Simulation summary

r2SCAN+rVV10 run on KSi3AsS5 (P1) finished: volume = 22.7 Å³/atom
r2SCAN run on Li3PtPb (P-6) finished: density = 7.55 g/cm³, energy above competing phases = 219 meV/atom, cohesive energy = 2.92 eV/atom, states at Fermi level = 0.32 per eV per atom
r2SCAN run on Ga₂Ca₃N₄ (C2/c, #15) finished: density = 4.27 g/cm³, energy above competing phases = -36 meV/atom, cohesive energy = 4.39 eV/atom; vs observed: density 4.211 g/cm³ (α, monoclinic, X-ray density)
r2SCAN+rVV10 run on NiK₂Cl₆ (R3̄m, #166) finished: formation energy = -1.45 eV/atom
r2SCAN run on SnCa₃H₂ (Cmcm, #63) finished: computed band gap = 0.40 eV
DD-r2SCANH with spin-orbit coupling run on RbBF₄ (I4̄2m, #121) finished: computed band gap = 14.73 eV
r2SCAN+rVV10 run on VBrCl (Pc, #7) finished: density = 4.06 g/cm³, energy above competing phases = 62 meV/atom, cohesive energy = 4.04 eV/atom
r2SCAN+rVV10 run on Tl₂Sb₂S (R3̄m, #166) finished: shear modulus = 11.9 GPa, Young's modulus = 29.8 GPa